Computed values

formula & space group & theory & r2SCAN orbital moment on the atom with the largest magnetic moment [μ_B] \\
\hline
FeIrGa & C2/m & r2SCAN with spin-orbit coupling in second variation & 0.071 \\
Fe$_{9}$Hf$_{2}$Th & R3m & r2SCAN with spin-orbit coupling in second variation & -0.011 \\
Fe$_{9}$C$_{2}$ & P321 & r2SCAN with spin-orbit coupling in second variation & 0.067 \\
Co$_{2}$MnB$_{4}$ & Immm & r2SCAN with spin-orbit coupling in second variation & -0.003 \\